film of LaSeF(10-10) (P6_3/mmc) on CuCl(110) (F-43m) by r²SCAN+rVV10 with HSE06 band edges => valence offset (film less substrate) 0.0938 eV, conduction offset (film less substrate) 0.178 eV
film of SrZnF4(001) (I4_1/a) on ZrO2(100) (P4_2/nmc) by r²SCAN+rVV10 with HSE06 band edges => valence offset (film less substrate) -2.85 eV, conduction offset (film less substrate) -0.887 eV